{"compound": "Ta2Mo3", "space_group": "P4/mmm", "system": "(110) surface, 9.0 Å film", "method": "TASK", "remark": "doubtful", "density of electronic states g(E) within roughly 0.2 eV on either side of the Fermi level [states/eV per atom]": 0.592}
{"compound": "La2Sc2Sb2P (100)", "space_group": "I4/mmm", "system": "9.6 Å slab", "method": "PBEsol", "density of electronic states g(E) within roughly 0.2 eV on either side of the Fermi level [states/eV per atom]": 1.194}
{"compound": "Nb2In5", "space_group": "P4/mbm", "system": "(100) surface, 15.0 Å film", "method": "r²SCAN", "density of electronic states g(E) within roughly 0.2 eV on either side of the Fermi level [states/eV per atom]": 0.634}
{"compound": "MnNiSTe", "space_group": "R3m", "system": "2D sheet, 2 monolayers", "method": "rVV10", "density of electronic states g(E) within roughly 0.2 eV on either side of the Fermi level [states/eV per atom]": 0.561, "spin polarization near EF [%]": 38.53, "highest spin magnetic moment among all atomic sites [μ_B]": 3.538}
{"compound": "Zr3RhNi2Ga3", "space_group": "P-62m", "method": "r2SCAN+rVV10", "density of electronic states g(E) within roughly 0.2 eV on either side of the Fermi level [states/eV per atom]": 0.498}
{"compound": "Ti2Ru3Ni2Al3 (110)", "space_group": "P4mm", "system": "8.5 Å slab", "method": "r²SCAN", "density of electronic states g(E) within roughly 0.2 eV on either side of the Fermi level [states/eV per atom]": 0.512}
{"compound": "MgTi (101)", "space_group": "P4/nmm", "system": "10.9 Å slab", "method": "PBEsol", "density of electronic states g(E) within roughly 0.2 eV on either side of the Fermi level [states/eV per atom]": 0.817}
{"compound": "SrPdSb", "space_group": "P-6m2", "method": "optB86b-vdW", "density of electronic states g(E) within roughly 0.2 eV on either side of the Fermi level [states/eV per atom]": 0.536, "average band velocity magnitude at EF [10⁵ m/s]": 5.696}